Simulation summary

1. Ca2CoIrO6 (No. 14), (010) facet, top layer O, then O, pattern: 2 of 2 that end so: r²SCAN+U γ_surf 1.21 J/m²